Computed values

formula	space group	method	R(589 nm) [%]	refractive index at 589 nm	extinction coefficient at 589 nm	refractive index at 193 nm	extinction coefficient at 193 nm
BaYPt4	F-43m, no. 216	DFT (PBEsol)	58.92	2.925	3.616	2.007	1.895